First-principles data

Task: estimate the transition-state theory on HSE06-D3(BJ)//r2SCAN+rVV10 result for bis(ethylbenzene)molybdenum adsorbed on a full inhibitor layer of acetic acid (bound by AcOH + OH* → C2H3O2* + H2O; 3.4 per nm²) on amorphous SiO₂ with 4.1×10¹⁴ OH/cm² (at a gas pressure of 10 Pa, in a 1.45 nm² simulation cell) (remark: not checked against measurements; one patch of a glass that a learned potential made; the slab has a lower form; with estimated vibrations).
Answer: log10 of the equilibrium fractional coverage of the molecular (non-dissociated) precursor state at 250 °C, ignoring its reactions -8.3

Q: What does transition-state theory on r2SCAN+rVV10 give for tetrakis(tert-butoxo)hafnium adsorbed on a full inhibitor layer of ethanol (bound by EtOH → C2H5O* + ½ H2; 6.7 per nm²), less one molecule per cell, on bare W(110) (1.48 nm² cell, gas at 10 Pa) (remark: not checked against measurements; the reference layer relaxed to a lower form; with estimated vibrations)?
A: The log10 of the equilibrium fractional coverage of the molecular (non-dissociated) precursor state at 250 °C, ignoring its reactions is -8.9.

Q: What does transition-state theory on rev-vdW-DF2//r2SCAN+rVV10 give for (cyclopentadienyl)tris(dimethylamido)hafnium adsorbed on a full inhibitor layer of methanethiol (bound by MeSH → CH3S* + ½ H2; 6.3 per nm²), less one molecule per cell, on clean Ru(0001) (at a gas pressure of 10 Pa, in a 1.57 nm² simulation cell) (remark: not checked against measurements; with estimated vibrations)?
A: The log10 of the equilibrium fractional coverage of the molecular (non-dissociated) precursor state at 250 °C, ignoring its reactions is -10.3.